r2SCAN+rVV10 gives C8H19NO8 (P-1, no. 2) a ΔE_hull of 118 meV/atom, an E_coh of 4.35 eV per atom and a mass density of 1.55 g/cm^3. r2SCAN+rVV10 predicts that Sn5(BF4)F9 (P21/c) has a ΔE_hull of 0.0 meV/atom, an E_coh of 4.45 eV per atom, a mass density of 4.63 g/cm^3 and a SOC-corrected formation energy of -2.589 eV per atom.